First-principles data

chalcopyrite copper aluminum diselenide; DFT-r2SCAN (remark: signs depend on the cell's orientation); linear electrooptic coefficient r41 (electronic only) -0.16 pm/V; linear electrooptic coefficient r63 (electronic only) -0.16 pm/V
rhombohedral Sc-Ir-Au compound Sc4Ir2Au (space group R-3m); DFT-r2SCAN; Au quadrupolar coupling constant C_Q (absolute value) 18.0 MHz; frequency of the uppermost Au NQR line 9.01 MHz
triclinic K2Os(OH)6 (space group P-1); DFT-r2SCAN; effective electron mass at 19° to the [1−1−1] direction 21 m_0; effective electron mass at 4° to the [1−11] direction 32 m_0
tetragonal Cu-Au-Bi compound Cu2Au2Bi (space group P4/mbm); DFT-r2SCAN; V_zz at the Au nucleus 13.5 ×10²¹ V/m²; gold electric field gradient (EFG) asymmetry parameter 0.01
tetragonal Nb-Fe-Ni-Ga compound NbFeNiGa (space group I-4m2); DFT-r2SCAN (remark: With all its spins parallel, the crystal lies 26 meV per spin above this order in r2SCAN, which is far more than in the model. So its spins don't follow the model, and none of these values can be relied on); Curie-Weiss temperature θ_CW 436 K
monoclinic K-Au-Bi compound K4AuBi (space group C2/c); DFT-r2SCAN; V_zz at the Au nucleus -23.4 ×10²¹ V/m²; gold electric field gradient (EFG) asymmetry parameter 0.11; Au quadrupolar coupling constant C_Q (absolute value) 310 MHz; frequency of the uppermost Au NQR line 155 MHz
tetragonal Li-Mg-Au-Cd compound Li2Mg3Au2Cd (space group P-4m2), 197Au Mössbauer spectrum; DFT-r2SCAN; quadrupole splitting (QS) at the Au site 0.16 mm/s; V_zz at the Au nucleus 1.45 ×10²¹ V/m²; gold electric field gradient (EFG) asymmetry parameter 0.64
orthorhombic Ir-Pd-Zn compound Ir2PdZn8 (space group Immm); DFT-r2SCAN; V_zz at the Ir nucleus 15.5 ×10²¹ V/m²; iridium electric field gradient (EFG) asymmetry parameter 0.65; Ir quadrupolar coupling constant C_Q (absolute value) 307 MHz; frequency of the uppermost Ir NQR line 164 MHz